Calculated properties

## rhodium (space group Fm3̄m, no. 225), (111) cleavage through a layer of substitutional Os on Rh sites, Os areal density 4.0 nm⁻², i.e. 1 per 4 in-plane primitive cells, uncharged cell, interlayer spacing 2.19 Å at the cut
r²SCAN+rVV10 on r²SCAN geometries results
remark: the same calculation in r2SCAN missed its lab check; r2SCAN probably overstates the clean faces' magnetism
change in relaxed work of separation per Os atom (bulk-to-surface segregation energy, negative if embrittling): 0.39 eV
relative change in relaxed work of separation with respect to the pure crystal: 4.7 %

## amorphous In-Ga-Zn oxide (In:Ga:Zn = 2:3:1), O atom (bonded to 2 Ga and 1 Zn; 3.00 Å from the defect) at an O vacancy (charge 0; the missing O was bonded to 2 In, 1 Ga and 1 Zn; nearest metals Zn at 1.4 Å, In at 1.8 Å, In at 2.3 Å, Ga at 2.7 Å and Ga at 3.8 Å)
r2SCAN meta-GGA results
remark: not checked against measurements; a learned potential made the glass; with the core hole its sign may differ
initial-state O 1s core-level shift (CLS) from the mean O binding energy in the defect-free film: 0.18 eV
defect-induced initial-state shift in the O 1s binding energy of the same atom: 0.08 eV

## diffusion of the pair of substitutional Sn and a vacancy on Si sites along the Σ11 (113)[1-10] symmetric tilt grain boundary in fluorite NiSi2
r2SCAN meta-GGA results
remark: not checked against measurements
defect segregation energy, E_seg, from the NiSi₂ bulk to the boundary (negative for attraction): -1.46 eV

## amorphous In-Ga mixed oxide with a molar In-to-Ga ratio of 1:5, Ga atom (bonded to 5 O at 1.87 to 2.20 Å), pristine, quenched model 8
r²SCAN with semicore states results
remark: such values missed their lab check; a learned potential made the glass
⁷¹Ga quadrupolar coupling constant C_Q: -15.1 MHz